Calculated properties

According to r2SCAN+rVV10//rev-vdW-DF2, the reaction Ru(CH2CHCHCH2)* → Ru* + CH2CHCHCH2* on Ru(10-15) (remark: the same calculation in rev-vdW-DF2 missed its lab check) has an activation energy from the adsorbed reactant of 0.95 eV.